SnGe2O6 in C2/c, (001) surface, 10.6 Å film / HSE06 / E$_{vac}$ − E$_{CBM}$: 5.66 eV
ZrSn$_2$S$_6$, neutral S vacancy defect (next to 2 Sn and 1 Zr) in a sheet, simulation box of 27 atoms / SCAN (remark: doubtful) / E$_{vac}$ − E$_{CBM}$: 5.43 eV